When the point defect Au_Ag in Ag (3.7% Au doping) is calculated with DFT (PBE), the lattice constant a is 4.151 Å, the mean distance from the doped site to its 12 nearest neighbours is 2.938 Å and the change in volume per atom is 0.204 %. When a (11-20)-oriented InGa2AlAs4 surface [R3m, no. 160] (film thickness 10.3 Å) is calculated with AM05, the electron affinity is 4.0 eV. We ran DFT (PBEsol) on a (11-20)-oriented BaCa2Sb2 surface [P-3m1, no. 164] (film thickness 7.6 Å) and found that its electron affinity is 2.4 eV. We ran DFT (PBE) on the point defect Li_Zn (site 1 of 3) in MgZnO2 [Pm, no. 6] (1 out of 6) and found that its substitution energy is 0.0 eV. We ran DFT (PBE) on Ca2Be4AsP3 [Cm, no. 8] (remark: doubtful) and found that its mean electronic relative permittivity is 9.803 and its long-wavelength refractive index (mean over directions) is 3.131. When SnGeSi2O8 [P1, no. 1] is calculated with r²SCAN+D3(BJ) (remark: doubtful: it includes the strain energy of another functional's geometry), the energy of mixing from SnSiO4 and GeSiO4 in the P21 structure is 10.50 meV/atom. When the point defect Fe_Rh (site 2 of 3) in Ru7Rh3 [P3m1, no. 156] (11.1% Fe doping) is calculated with DFT (PBEsol), the lattice constant a is 2.687 Å, the lattice constant c is 21.28 Å, the mean distance from the doped site to its 12 nearest neighbours is 2.656 Å and the change in volume per atom is -0.575 %. We ran DFT-LDA on the point defect V_Si^{×} in β-Si3N4 [P6_3/m, no. 176] (cell size N_atoms = 28) (remark: doubtful: the moment doesn't fit the electron count, so bands are partly filled on this k-mesh) and found that its net spin moment of the cell is 1.778 μB and its largest spin moment on one atom is 0.604 μB.